HSE06 with spin-orbit coupling predicts that PtKCsP₂ in Cmcm, orthorhombic has a difference between the direct and fundamental band gaps (HSE06+SOC) of 0.09 eV and an Eg(HSE06) − Eg(HSE06+SOC) of 0.03 eV.